Calculated properties

formula & symmetry & system & functional & remark & result & lab value \\
\hline
4H-SiC & - & (H$_{i}$ + O$_{i}$) complex, most favourable atomic arrangement for each defect charge & r2SCAN & not checked against measurements & transition level ε(−/+) measured from the VBM 1.98 eV; linear pressure coefficient of ε(+1/-1) − E$_{VBM}$ 4 meV/GPa; rate of change with pressure of E$_C$ − E$_T$ for the (+1/-1) level -1 meV/GPa & - \\
single Cu adatom on a freestanding 1T-PtSe$_2$ monolayer & - & - & r2SCAN+rVV10 + SOC & such values missed their lab check & transition level ε(0/+) measured from the VBM 0.56 eV; transition level ε(0/+) measured down from the CBM 0.84 eV; (+1/0) charge transition level relative to the vacuum level -5.20 eV; transition level ε(−/0) measured from the VBM 1.16 eV; transition level ε(−/0) measured down from the CBM 0.23 eV; (0/-1) charge transition level relative to the vacuum level -4.59 eV & - \\
monoclinic HfO$_2$ & - & Au$_{Hf}$, overall spin moment 1 μB when the defect charge is +2, 0 μB when it is +1 & DD-r2SCAN & the host itself traps this carrier about as well & transition level ε(+/2+) measured from the VBM 0.74 eV; transition level ε(+/2+) measured down from the CBM 5.84 eV & - \\
an adatom of Mo on free-standing monolayer 2H-WS2 & - & - & dielectric-dependent range-separated hybrid r2SCAN & the same atoms are lower as another defect; a charge is only barely stable; such values missed their lab check & transition level ε(−/0) measured from the VBM 2.92 eV; transition level ε(−/0) measured down from the CBM 0.00 eV; (0/-1) charge transition level relative to the vacuum level -3.51 eV & - \\
zinc-blende SiGe & F-43m & Ta on Si's site, an ordered alloy, in its lowest form at each charge & DD-r2SCAN & not checked against measurements & transition level ε(−/0) measured from the VBM 0.55 eV; linear pressure coefficient of ε(0/-1) − E$_{VBM}$ 2 meV/GPa; rate of change with pressure of E$_C$ − E$_T$ for the (0/-1) level -19 meV/GPa & - \\
Si & - & Ir$_{Si}$ & r2SCAN with HSE06 band edges & not converged with the cell's size; spin-orbit coupling matters here, and is left out; less sure for a partly filled d or f shell; a charge may not be stable & transition level ε(−/0) measured from the VBM 1.07 eV; transition level ε(−/0) measured down from the CBM 0.07 eV & Si (Fd-3m): defect level below the conduction band 0.24 eV (for Ir, acceptor, substitutional, DLTS) \\
W on an outer site of N in free-standing monolayer WSi2N4 & - & - & dielectric-dependent range-separated hybrid r2SCAN & such values missed their lab check & transition level ε(−/0) measured from the VBM 2.07 eV; transition level ε(−/0) measured down from the CBM 1.19 eV; (0/-1) charge transition level relative to the vacuum level -3.72 eV & - \\
beta-Si$_3$N$_4$ & P6$_3$/m & Ge$_{N}$, N sublattice position coordinated by 3 Si atoms, mean separation 1.73 Å, total spin magnetization 0 μB (charge state +1), 1 μB (charge state 0) & HISS & one charge is never the lowest (negative U); this method missed its lab check & transition level ε(0/+) measured from the VBM 3.96 eV; transition level ε(0/+) measured down from the CBM 2.66 eV & - \\
2H-WSe$_2$ & - & Sn$_{W}$ & DD-RSH-CAM & - & transition level ε(−/0) measured from the VBM 0.57 eV; transition level ε(−/0) measured down from the CBM 0.94 eV; transition level ε(2−/−) measured from the VBM 1.09 eV; transition level ε(2−/−) measured down from the CBM 0.42 eV & - \\
ZrHfO$_4$ & Pc & (N$_{O}$ + Si$_{Hf}$) complex, ordered alloy, ground-state structure in each charge state & r2SCAN & its two charges lie on unlike sites or axes; not checked against measurements & transition level ε(2+/3+) measured from the VBM 1.20 eV; linear pressure coefficient of ε(+3/+2) − E$_{VBM}$ 25 meV/GPa; rate of change with pressure of E$_C$ − E$_T$ for the (+3/+2) level -12 meV/GPa & - \\
Rh on Pt's site in free-standing monolayer 1T-PtS2 & - & - & r2SCAN+rVV10 + SOC & such values missed their lab check & transition level ε(0/+) measured from the VBM -0.26 eV; transition level ε(0/+) measured down from the CBM 2.27 eV; (+1/0) charge transition level relative to the vacuum level -6.86 eV; transition level ε(−/0) measured from the VBM 0.70 eV; transition level ε(−/0) measured down from the CBM 1.32 eV; (0/-1) charge transition level relative to the vacuum level -5.90 eV & - \\
BN & F-43m & interstitial Al & HSE06 & a lower state may be missing; the guest may have taken a host atom's site; not converged with the cell's size; the host's gap may be too narrow; this method missed its lab check & transition level ε(−/0) measured from the VBM 4.74 eV; transition level ε(−/0) measured down from the CBM 1.05 eV & - \\
low-density amorphous InGaZnO$_4$ (5.24 g/cm³) with one O atom replaced by N & - & site average & r2SCAN & a learned potential made the glass; not checked against measurements, and a related check on crystals missed & transition level ε(−/+) measured from the VBM 0.53 eV & - \\
ZrO$_2$ & P4$_2$/nmc & K$_{Zr}$ & HSE06 & the host's gap may be too narrow & transition level ε(3−/−) measured from the VBM 1.85 eV; transition level ε(3−/−) measured down from the CBM 3.89 eV & - \\
low quartz (SiO$_2$) & - & S$_{O}$ & DD-RSH-CAM & the carriers may be the host's own; a charge may not be stable; the host's gap may be too wide & transition level ε(+/2+) measured from the VBM 1.83 eV; transition level ε(+/2+) measured down from the CBM 9.10 eV & - \\
alpha-SnO & P4/nmm & N$_{O}$ & r2SCAN+rVV10 with HSE06 band edges + a hydrogenic model with r2SCAN's band mass & an unsure finite-size correction; this method missed its lab check & transition level ε(−/0) measured from the VBM 0.11 eV; transition level ε(−/0) measured down from the CBM 0.16 eV & - \\
V_S–N_S vacancy–substitution complex, coplanar, in isolated monolayer 2H-MoS$_2$ & - & - & HSE06 & such values missed their lab check & transition level ε(0/+) measured from the VBM -0.01 eV; transition level ε(0/+) measured down from the CBM 2.23 eV; (+1/0) charge transition level relative to the vacuum level -6.39 eV; transition level ε(−/0) measured from the VBM 1.01 eV; transition level ε(−/0) measured down from the CBM 1.21 eV; (0/-1) charge transition level relative to the vacuum level -5.37 eV & - \\
Pt on Mo's site in free-standing monolayer 2H-MoTe2 & - & - & r2SCAN+rVV10 + SOC & such values missed their lab check & transition level ε(+/2+) measured from the VBM -0.44 eV; transition level ε(+/2+) measured down from the CBM 1.48 eV; (+2/+1) charge transition level relative to the vacuum level -5.38 eV; transition level ε(0/+) measured from the VBM 0.11 eV; transition level ε(0/+) measured down from the CBM 0.92 eV; (+1/0) charge transition level relative to the vacuum level -4.83 eV & - \\
GaP & - & Ge$_{P}$, most favourable atomic arrangement for each defect charge & HSE06 & not checked against measurements & transition level ε(−/0) measured from the VBM 0.26 eV; linear pressure coefficient of ε(0/-1) − E$_{VBM}$ -5 meV/GPa; rate of change with pressure of E$_C$ − E$_T$ for the (0/-1) level -15 meV/GPa & GaP (F-43m): defect level above the valence band 0.265 eV (for Ge, acceptor) \\
Ti on an outer site of S in free-standing monolayer TiS3 & - & - & HSE06 & depends on the cell's size; such values missed their lab check & transition level ε(−/0) measured from the VBM 1.12 eV; transition level ε(−/0) measured down from the CBM -0.03 eV; (0/-1) charge transition level relative to the vacuum level -4.64 eV & - \\